Calculated properties

Q: What does PET-OMat-S+D3(BJ) (machine-learned potential) give for CuGaSeTe [I212121] (ε_biax = +0.8% in the (100) plane)?
A: The lowest optical phonon frequency at Γ (imaginary shown as negative) is 48.29 cm-1.

Q: What does HSE06 hybrid DFT give for Er2CuAu [Fm-3m]?
A: The lowest optical phonon frequency at Γ (imaginary shown as negative) is 56.86 cm-1.

Q: What does r2SCAN+D3(BJ) give for Ga2TeS [P63mc] (under biaxial strain of +2.4% in the (0001) plane, other dimensions fixed)?
A: The lowest optical phonon frequency at Γ (imaginary shown as negative) is 16.07 cm-1.

Task: estimate the DFT (PBEsol) result for NiAsS [Pmn21].
Answer: lowest optical phonon frequency at Γ (imaginary shown as negative) 121.9 cm-1

Q: What does HSE06 hybrid DFT give for FeCuC5N6O [I4mm] (-2.4% biaxial strain in the (001) plane)?
A: The lowest optical phonon frequency at Γ (imaginary shown as negative) is -55.90 cm-1.

Task: estimate the r2SCAN meta-GGA result for chalcopyrite AgAlS2 (ε_biax = +1.2% in the (001) plane).
Answer: lowest optical phonon frequency at Γ (imaginary shown as negative) 36.43 cm-1, orientation-averaged phonon thermal conductivity at 300 K 1.169 W/(m·K), 300 K lattice thermal conductivity (LTC) transverse to the c axis 1.219 W/(m·K), c-axis component of the lattice thermal conductivity tensor at 300 K 1.068 W/(m·K) and average κL at 300 K (isotopically pure) 1.173 W/(m·K)

Task: estimate the r2SCAN+D3(BJ) result for Sn2O3 [C2/m] (under biaxial strain of +2% in the (001) plane, other dimensions fixed).
Answer: lowest optical phonon frequency at Γ (imaginary shown as negative) 56.79 cm-1

Q: What does r2SCAN meta-GGA give for Zr2TiRh9 [P-3m1]?
A: The lowest optical phonon frequency at Γ (imaginary shown as negative) is 103.8 cm-1.

Q: What does r2SCAN meta-GGA give for Ag3CuCl4 [I-42m] (under biaxial strain of +3.6% in the (100) plane, other dimensions fixed)?
A: The lowest optical phonon frequency at Γ (imaginary shown as negative) is 25.22 cm-1.

Q: What does HSE03 give for Al3Ge [Fm-3m]?
A: The lowest optical phonon frequency at Γ (imaginary shown as negative) is 124.1 cm-1.

Task: estimate the r2SCAN meta-GGA result for BaCaMgTe3 [Cmcm] (+3% biaxial strain in the (100) plane).
Answer: lowest optical phonon frequency at Γ (imaginary shown as negative) 26.92 cm-1, mean high-frequency relative permittivity 5.510 and n_avg (long-wavelength limit, mean over directions) 2.347

Task: estimate the DFT (PBEsol) result for Ba2CdH6 [Fm-3m] (in the Ba2MgH6 lattice).
Answer: lowest optical phonon frequency at Γ (imaginary shown as negative) 104.1 cm-1, mean high-frequency relative permittivity 6.237, n_avg (long-wavelength limit, mean over directions) 2.497 and double refraction (ne − no) 0.000

Q: What does r2SCAN+D3(BJ) give for SnPtS2TeSe [C2/m] (-1.2% uniaxial strain parallel to [010])?
A: The lowest optical phonon frequency at Γ (imaginary shown as negative) is 69.41 cm-1.

Q: What does DFT (PBEsol) give for Cs4AuHCl2 [P2/m]?
A: The lowest optical phonon frequency at Γ (imaginary shown as negative) is 23.87 cm-1.

Task: estimate the DFT (PBEsol) result for AlWO4 [Cmmm].
Answer: lowest optical phonon frequency at Γ (imaginary shown as negative) 146.7 cm-1

Q: What does DFT (PBEsol) give for Ca2ScAgO4 [P4/mmm]?
A: The lowest optical phonon frequency at Γ (imaginary shown as negative) is -124.7 cm-1, the mean high-frequency relative permittivity is 4.638, the n_avg (long-wavelength limit, mean over directions) is 2.154 and the double refraction (ne − no) is 0.060.

Q: What does r2SCAN meta-GGA give for Nb3Au [Pm-3n] (ε_biax = +3% in the (111) plane)?
A: The lowest optical phonon frequency at Γ (imaginary shown as negative) is 74.10 cm-1.

Q: What does MACE-MPA-0 (machine-learned potential) give for SrAgSi3 [I4mm]?
A: The lowest optical phonon frequency at Γ (imaginary shown as negative) is 89.42 cm-1.

Q: What does HSE06 hybrid DFT give for FrRbAg2Te2 [P-3m1]?
A: The lowest optical phonon frequency at Γ (imaginary shown as negative) is 33.14 cm-1.

Q: What does DFT (PBEsol) give for CsSnF2Br [Cm]?
A: The lowest optical phonon frequency at Γ (imaginary shown as negative) is 46.05 cm-1, the mean high-frequency relative permittivity is 3.283 and the n_avg (long-wavelength limit, mean over directions) is 1.812.

Q: What does HSE12s give for MgSc2SnN4 [I-42m]?
A: The lowest optical phonon frequency at Γ (imaginary shown as negative) is 204.1 cm-1.

Q: What does HSE06 hybrid DFT give for hexagonal diamond Si [P63/mmc]?
A: The lowest optical phonon frequency at Γ (imaginary shown as negative) is 108.0 cm-1.

Q: What does PET-OMAD-S (machine-learned potential) give for RbAlSi [P-6m2]?
A: The lowest optical phonon frequency at Γ (imaginary shown as negative) is 91.61 cm-1, the orientation-averaged phonon thermal conductivity at 300 K is 3.603 W/(m·K), the 300 K lattice thermal conductivity (LTC) transverse to the c axis is 4.997 W/(m·K), the c-axis component of the lattice thermal conductivity tensor at 300 K is 0.815 W/(m·K) and the average κL at 300 K (isotopically pure) is 3.629 W/(m·K).

Task: estimate the r2SCAN meta-GGA result for Sn4Se2STe [Cmmm] (in the Pb4Se2STe lattice).
Answer: lowest optical phonon frequency at Γ (imaginary shown as negative) -96.56 cm-1

Task: estimate the DFT (PBEsol) result for YVSe4 [I41/amd].
Answer: lowest optical phonon frequency at Γ (imaginary shown as negative) -33.96 cm-1

Q: What does EAM (force field) give for MgTaCu4 [F-43m]?
A: The lowest optical phonon frequency at Γ (imaginary shown as negative) is 62.51 cm-1.

Q: What does vdW-DF2 give for WMo2 [Fmmm]?
A: The lowest optical phonon frequency at Γ (imaginary shown as negative) is 118.1 cm-1.

Task: estimate the r2SCAN meta-GGA result for TiNi2Si2 [I4/mmm].
Answer: lowest optical phonon frequency at Γ (imaginary shown as negative) 168.4 cm-1

Task: estimate the r2SCAN meta-GGA result for AuIn [I41/amd].
Answer: lowest optical phonon frequency at Γ (imaginary shown as negative) 25.65 cm-1

Task: estimate the MACE-MPA-0 (machine-learned potential) result for FePd2Cu [P4/mmm] (+1.5% strain along the [001] axis, no transverse cell relaxation).
Answer: lowest optical phonon frequency at Γ (imaginary shown as negative) 97.76 cm-1

Q: What does r2SCAN+D3(BJ) give for AgAuBr2Cl2 [P-1] (ε_biax = -4.5% in the (001) plane)?
A: The lowest optical phonon frequency at Γ (imaginary shown as negative) is 26.43 cm-1.

Task: estimate the r2SCAN meta-GGA result for NbMoPd [P4/nmm] (ε_biax = +1% in the (001) plane).
Answer: lowest optical phonon frequency at Γ (imaginary shown as negative) 100.3 cm-1